We ran PBE+D3(BJ)-ATM on trigonal ZnMgAsF (P3m1) and found that its mean electron mass is 0.22 m_e.
We ran PET-OMat-S (machine-learned potential) on orthorhombic ordered Hf₀.₅Ti₀.₅Si₂ (F222) and found that its shear modulus (Hill average) is 91.49 GPa and its Young's modulus (Hill average) is 223.6 GPa.